RPBE//r2SCAN+rVV10 run on surface-fluorinated β-Ga2O3(010), 11.6 F nm⁻², ligand transfer F* + SiCl(CH3)3 → Cl* + SiF(CH3)3, which hands Cl to a top Ga atom (originally bonded to 3 F and 2 O), 1.37 nm² cell (remark: not checked against measurements; the surface is metastable, as it has a lower form) finished: energy of the most strongly bound state found (relative to the separated reactants) = -0.59 eV, reaction energy (from the most strongly bound state found to the separated products) = 0.03 eV